First-principles data

orthorhombic TiNiGe<sub>2</sub> (Pmn2<sub>1</sub>, no. 31), (100) facet, t<sub>film</sub> = 3.9 Å by PBEsol => mean nearest-neighbor separation 2.435 Å, distance between the top and bottom atomic planes of the slab 2.802 Å, shortest nearest-neighbor distance 2.397 Å